Computed values

* sapphire (aluminium oxide), (Hf_Al–Mg_Al) defect complex, charge +1, spin 1/2, about C1 symmetry, nucleus: O with 4 Al at 1.89 to 2.07 Å, 2.37 Å from the atom with the most spin: HSE06 ¹⁷O isotropic hyperfine coupling constant -37.9 MHz, anisotropic part b of the ¹⁷O hyperfine interaction (A∥ = a_iso + 2b) -49.8 MHz, quadrupolar coupling constant χ of oxygen-17 -3.53 MHz, η_EFG 0.40, spin-up minus spin-down electron count in the atom's Voronoi cell 0.296 electrons, PAW-sphere s spin population of the atom 0.007 electrons
* o-hafnium dioxide (Pca2_1, #29), (Y_Hf–V_O) defect complex, charge +2, spin 1/2, on the O site with 3 Hf at a mean 2.10 Å, about C1 symmetry, nucleus: O with 3 Hf at 2.03 to 2.18 Å, 4.95 Å from the atom with the most spin: HSE06 (remark: the electron may be partly the host's own) ¹⁷O isotropic hyperfine coupling constant -3.13 MHz, anisotropic part b of the ¹⁷O hyperfine interaction (A∥ = a_iso + 2b) -3.39 MHz, quadrupolar coupling constant χ of oxygen-17 1.81 MHz, η_EFG 0.33, spin-up minus spin-down electron count in the atom's Voronoi cell 0.018 electrons, PAW-sphere s spin population of the atom 0.001 electrons
* monoclinic zirconium oxide (P2_1/c, #14), (Nb_Zr–Si_Zr) defect complex, charge 0, spin 1/2, about C1 symmetry, nucleus: O with 1 Nb at 2.00 Å and 2 Zr at 2.11 to 2.19 Å, 2.0 Å from the atom with the most spin: HSE06 ¹⁷O isotropic hyperfine coupling constant 3.54 MHz, anisotropic part b of the ¹⁷O hyperfine interaction (A∥ = a_iso + 2b) -4.53 MHz, quadrupolar coupling constant χ of oxygen-17 -1.63 MHz, η_EFG 0.08, spin-up minus spin-down electron count in the atom's Voronoi cell 0.034 electrons, p contribution to the site's PAW-sphere spin magnetisation 0.006 electrons